First-principles data

DFT (r2SCAN) run on periclase (MgO), B atom occupying a Mg lattice site next to a Li atom occupying a Mg lattice site, Cs geometry, charge q = 0 finished: average distance between the defect B atom and 3 neighboring O atoms = 1.408 Å, average distance between the defect Li atom and 2 neighboring O atoms = 1.997 Å, total spin moment m_spin = 0 μ_B